crystal & case & functional & fragment spin population of reactant 1 \\
\hline
the transition state of the gas-phase ligand exchange MoCl4 + SiH2Cl2 → MoHCl3 + SiHCl3 & triplet path & ωB97X-V & 1.95 \\
HfI4 + SiH3 → HfI3 + SiH3I TS (abstraction, gas phase) & doublet reaction channel & ωB97X-D3(BJ) & 0.75 \\
transition state of the gas-phase oxygen transfer RhCl(CO) + N2O → RhOCl(CO) + N2 & on the triplet potential energy surface & ωB97X-D3(BJ) & 1.55 \\